r²SCAN+rVV10 predicts that C$_{3}$H$_{7}$N$_{2}$O$_{4}$PS (P2$_{1}$/c, No. 14) has an electrons per atom (filled shells, O 2p) of 5.0, a band centre from the valence band top (filled shells, O 2p) of -3.79 eV, an electrons per atom (filled shells, N 2p) of 3.8, a band centre from the valence band top (filled shells, N 2p) of -6.17 eV, an electrons per atom (filled shells, S 3p) of 3.8 and a band centre from the valence band top (filled shells, S 3p) of -3.75 eV.
r²SCAN gives RhAsO4 (Cmmm) an electrons per atom (filled shells, O 2p) of 4.8 and a band centre from the Fermi level (filled shells, O 2p) of -5.16 eV.